First-principles data

Calculations on ScSbS$_3$ (No. 62) with MPB, on r²SCAN with the gap of HSE06 yield a minimum pitch between two waveguides at 1310 nm of 1125 nm.

With MPB, on r²SCAN with the gap of HSE06, we obtain for YSb$_3$Se$_6$ (No. 14) (gap: HSE06, wavelength: 1310, height: 262) a minimum pitch between two waveguides at 1310 nm of 880 nm.

Calculations on PtHfS$_4$ (No. 166) with MPB, on r²SCAN+rVV10 with the gap of HSE06 yield a minimum pitch between two waveguides at 1310 nm of 921 nm.

With MPB, on r²SCAN with the gap of HSE06, we obtain for YSbSe3 (Pnma) a minimum pitch between two waveguides at 1310 nm of 833 nm.

With MPB, on r²SCAN with the gap of HSE06, we obtain for Y2ScIrS6 (P21/c) a minimum pitch between two waveguides at 1310 nm of 1041 nm.

Calculations on LiYGe$_2$Se$_4$ (No. 8) with MPB, on r²SCAN with the gap of HSE06 yield a minimum pitch between two waveguides at 1310 nm of 711 nm.

Calculations on Rb$_2$Cu$_2$TiSe$_4$ (No. 132) with MPB, on r²SCAN+rVV10 with the gap of HSE06 yield a minimum pitch between two waveguides at 1310 nm of 1398 nm.

With MPB, on r²SCAN with the gap of HSE06, we obtain for MgThSe3 (Cmcm) a minimum pitch between two waveguides at 1310 nm of 1134 nm.